DFT results

Q: What does DD-PBE0 on HSE06 geometries give for the H interstitial neighboring the H interstitial in monoclinic zirconium oxide (charge +1, spin 1/2, about C1 symmetry, nucleus: Zr with 7 O at 2.05 to 2.29 Å, 3.32 Å from the atom with the most spin) (remark: hardly checked against measurements for such a metal; this charge is never the stable one; the orbital term is left out, and may be large; the isotropic part lacks core polarization)?
A: The axial ⁹¹Zr hyperfine coupling b (A∥ = a + 2b) is -1.45 MHz.

Task: estimate the hybrid DFT (HSE06) result for Fe at the Hf position in ordered Hf$_{0.5}$Zr$_{0.5}$O$_{2}$ (space group No. 7) (polar orthorhombic phase, Hf and Zr in alternate (001) planes, charge +2, spin 2, about C1 symmetry, nucleus: Zr with 7 O at 2.01 to 2.35 Å, 3.28 Å from the atom with the most spin) (remark: hardly checked against measurements for such a metal; a lower, rearranged state exists; the ground state is unsure; the isotropic part lacks core polarization).
Answer: axial ⁹¹Zr hyperfine coupling b (A∥ = a + 2b) -0.59 MHz